Computed values

Q: What does r2SCAN+rVV10 give for a surface Cu atom (bonded to 9 Cu, and to Br and Sn of the adsorbate; level with the adsorbate-free surface's top heavy atom; one of 2 alike) beside reacted SnBr4 (split into Br2Sn (on Cu) and 2 × Br (on Cu)) on pristine copper (111) substrate (adsorbed at a surface density of 1.14 × 10¹⁴ per cm²) (remark: other products may be lower)?
A: The shortest Cu–Cu bond length is 2.49 Å, the Cu-Cu bond length (max) is 2.55 Å, the distance from surface Cu to the bonded Br atom of the adsorbate is 2.67 Å and the distance from surface Cu to the bonded Sn atom of the adsorbate is 2.90 Å.